Computed values

An O vacancy (charge 0; 1.8 Å into the amorphous SiO2 from the interface; nearest its centre are Si at 1.4 Å, Si at 1.4 Å and O at 2.4 Å) in a stack of SiO2 on Si0.75Ge0.25(001) strained to Si was studied in PBEsol on HSE06 geometries (remark: atoms' shifts narrowly missed their lab check; one small model of the interface; the alloy is an ordered stand-in), where its defect-induced initial-state Ge 2p CLS of a single atom at 3.0 Å from the centre of the defect equals 0.06 eV, its defect-induced Si 2p core-level binding energy shift (initial-state approximation, single atom at 3.3 Å from the defect centre, lower-valued of 2 groups there) equals -0.12 eV, its initial-state Si 2p BE shift due to the defect for the atom with the higher of 2 distinct values 3.3 Å from its center equals 0.11 eV, its defect-induced initial-state O 1s CLS of a single atom at 3.3 Å from the centre of the defect equals 0.05 eV, its defect-induced initial-state O 1s CLS of a single atom at 3.6 Å from the centre of the defect equals -0.08 eV and its change in Si 2p binding energy on introducing the defect (initial-state model, 2-atom average at 3.7 Å from the defect centre) equals -0.03 eV.